First-principles data

AM05 run on Ce1 In3 (Pm-3m, cubic) (remark: in its own antiferromagnetic order) finished: total magnetic moment per atom = 0.00 μB/atom
AM05 run on D022 VAl3 finished: total magnetic moment per atom = 0.00 μB/atom
vdW-DF-cx run on bcc Nb finished: total magnetic moment per atom = 0.00 μB/atom
HSEsol run on Ba1 Cu1 Dy2 O5 (Pnma, orthorhombic) (remark: in its own antiferromagnetic order; 4f moments left out) finished: total magnetic moment per atom = 0.00 μB/atom
RPBE run on Br3 Mo1 (Pmmn, orthorhombic) (remark: it relaxed far from the starting structure; in its own antiferromagnetic order) finished: total magnetic moment per atom = 0.00 μB/atom
optB86b-vdW run on cubic NiSe2 finished: total magnetic moment per atom = 0.00 μB/atom
PBEsol run on CePO4 (P21/c) finished: total magnetic moment per atom = 0.17 μB/atom
optB88-vdW run on calcite-type FeBO3 (remark: in its own antiferromagnetic order) finished: total magnetic moment per atom = 0.00 μB/atom